compound; system; method; remark; result
indium on the arsenic site near the HfO2/indium-terminated InAs(001) interface; site 8.2 Å inside InAs from interface 1, where the upper (001) face of InAs, terminated by cations, meets HfO2, with 4 In nearest neighbours; HSE; "one site in one model; one charge is only metastable; includes a wider rearrangement of the stack; not converged with the cell's size; this method missed its lab check"; "thermodynamic charge-state transition energy (+3/+2) from the valence band top of InAs -0.26 eV; conduction band minimum of InAs minus the (+3/+2) charge transition level 0.51 eV; E(+3/+2) − EV, with EV of amorphous HfO2 2.30 eV; trap depth below the conduction band of amorphous HfO2, +3/+2 transition 3.26 eV"
V_O defect in the vicinity of the interface between Al2O3 and the In-terminated (001) surface of InAs; 4.5 Å into the amorphous Al2O3 from interface 2, the lower cation-terminated (001) face of InAs against Al2O3, at a site bonded to 3 Al; HISS; "one site in one model; one charge is only metastable; the same calculation in HSE06 missed its lab check"; thermodynamic charge-state transition energy (+1/0) from the valence band top of InAs 0.59 eV